Simulation summary

(100)-oriented freestanding β-Ga2O3 (C2/m) film 2 cation layers thick, indices defined for lattice constants 12.2, 3.0, 5.8 Å, nothing adsorbed
functional: one-shot HSE06 on r2SCAN+rVV10 orbitals and geometries
remark: this method missed its lab check; the k-mesh can miss a band edge
E_vac − E_VBM(bulk) averaged over both surfaces: 8.24 eV

reaction HfI4(g) + SiH3N(CH3)2(g) → Hf(N(CH3)2)I3(g) + SiH3I(g) (ligand exchange)
functional: r2SCAN-D4//ωB97X-D3(BJ)
remark: not checked against measurements
enthalpic barrier at 298 K from infinitely separated reactants along the singlet reaction path: 42.2 kJ mol⁻¹

CrB-type ScSi [Cmcm], r2SCAN structure, axes c < a < b
functional: r²SCAN
average Fermi velocity: 4.91 ×10⁵ m/s

diamond-cubic Ge [Fd-3m], Bi–vacancy pair, total spin moment of 2 μB in the -1 charge state and 1 μB in the -2 charge state
functional: r²SCAN
remark: the spin is unsure; depends on the cell's size; this method missed its lab check
trap level Et − Ev (1-/2-): 0.25 eV
trap depth Ec − Et (1-/2-): 0.19 eV

Si0.5Ge0.5(100)-(2×1), with one H on each dimer atom, reaction Ge-H* + GeH4 → Ge-GeH3* + H2, 1.22 nm² cell
functional: optB88-vdW//r2SCAN+rVV10
remark: r2SCAN+rVV10 missed its lab check on barriers; one random arrangement of the alloy
ΔE‡ (from the adsorbed state): 1.82 eV
apparent barrier (transition state vs. separated reactants): 1.54 eV

short-circuited Pt(111)/wurtzite AlN(0001)/Pt(111) capacitor, 8 cation planes in the film, lattice mismatch taken up by straining the fcc platinum, sharp-interface monodomain model
functional: PBEsol on r2SCAN+rVV10 geometries
remark: the same calculation in r2SCAN+rVV10 missed its lab check; an electrode reconstructed; includes any change in the interface's bonding
electron barrier change ΔΦn upon polarization switching (away from the electrode minus toward it): 0.03 eV

amorphous ternary oxide containing indium and zinc in a mole ratio of 1 to 2, In atom (neighbours O at 2.05, 2.13, 2.15, 2.15 and 2.20 Å; nearest metal Zn at 2.93 Å; 3.23 Å from the defect) at an O vacancy holding two H (charge +1; as two H on metals; the missing O was bonded to 1 In and 3 Zn; nearest metals Zn at 1.7 Å, In at 1.9 Å, Zn at 2.2 Å, Zn at 2.7 Å and In at 3.2 Å)
functional: r²SCAN
remark: a learned potential made the glass; this form is never the stable one in HSE06
integrated s spin density within the atom's PAW sphere: -0.001 electrons
p contribution to the atom's net spin in its projector augmented-wave (PAW) sphere: -0.001 electrons
on-site d spin population (PAW sphere): 0.001 electrons

amorphous Al2O3 with 7.2 OH per nm², surface Al atom (bonded to 4 O, and to O of the adsorbate; 2.4 Å below the adsorbate-free surface's top heavy atom) beside reacted atomic O (turned into HO2 (with OH from the slab, on Al)), coverage 0.90 per nm²
functional: HSE06 ΔSCF on r2SCAN+rVV10 geometries
remark: one small patch, and a learned potential made the glass; the surface is metastable, as it has a lower form; other products may be lower
Al 2p3/2 binding energy shift relative to the substrate peak: 0.69 eV